First-principles data

Within MACE-MPA-0 (machine-learned potential), LiBiSe3 (R-3c, No. 167) (remark: doubtful: it relaxed to a cell whose proportions differ from the given one's by over 8%) is found to have a minimum optical phonon frequency ω_min at the Γ point (imaginary modes negative) of -70.08 1/cm.
Within LDA, ordered Sb2S1.5Se1.5 (P2/m, No. 10) is found to have a volume per atom of 25.3 Å^3/atom.
ScGaAlN3 (P3m1, No. 156) (strained +3.6% in shear between [1-100] and [11-20]) was studied in LDA, where its directionally averaged hole effective mass (harmonic mean) equals 0.597 m0.
cubic barium zirconate (Pm-3m, No. 221) (strained +0.75% in shear between [001] and [110]) was studied in optB88-vdW, where its ΔE vs. the undeformed cell equals 0.237 meV per atom and its τ_shear equals 0.656 GPa.
Within MACE-MPA-0 (machine-learned potential), ordered Hg0.5Zn0.5S (R3m, No. 160) (lattice parameters set to CdZnS2 values) is found to have a G_Hill of 21.17 GPa, a VRH Young's modulus of 57.04 GPa, an elastic stiffness constant C11 of 93.06 GPa, an elastic stiffness constant C12 of 44.92 GPa, an elastic stiffness constant C13 of 42.47 GPa and an elastic stiffness constant C33 of 117.1 GPa.
Within vdW-DF, RhCu3 (Cmme, No. 67) is found to have a DOS near EF (about ±0.2 eV) of 0.770 states/eV per atom.
Within PBEsol, LaLuO3 (lanthanum lutetium oxide) (P2_1/m, No. 11) ((001) biaxial strain, ε = +1%) is found to have a longest O bond length in the first coordination shell of 2.452 Å and an εzz (z normal to the (001) plane) of -1.226 %.
Within r²SCAN, ordered Mg0.5Zn0.5O (Pmn2_1, No. 31) ((001) biaxial strain, ε = -0.8%) is found to have a calculated bandgap energy of 2.28 eV. Experiment gives Mg0.5Zn0.5O (alloy) a band gap of 4.5 eV (film, metastable solid solution).